[r2SCAN] VCr2Rh5 (I4/mmm): bulk modulus B = 216 GPa
[r2SCAN+rVV10] C18H18Bi2Br6S4 (P-1): bulk modulus B = 12 GPa
[r2SCAN] CoZn6 (Fm-3m): bulk modulus B = 104 GPa
[r2SCAN] Rb6Si2O7 (P21/c): bulk modulus B = 42 GPa
[r2SCAN] TaW2 (I4/mmm): bulk modulus B = 280 GPa
[r2SCAN] Ca3Pd4Sn2P2 (P-3m1): bulk modulus B = 80 GPa
[r2SCAN] FeRhSi (P4/nmm): bulk modulus B = 212 GPa
[r2SCAN+rVV10] C18H32Cl2N12O4Zn (P-1): bulk modulus B = 13 GPa
[r2SCAN+U+rVV10] CsWCl6 (C2/c): bulk modulus B = 15 GPa
[r2SCAN+rVV10] C15H12CdN4O4 (P-1): bulk modulus B = 21 GPa
[r2SCAN] ScIr3Al2 (P4/mmm): bulk modulus B = 222 GPa
[r2SCAN] Y6ZrO12 (R-3): bulk modulus B = 159 GPa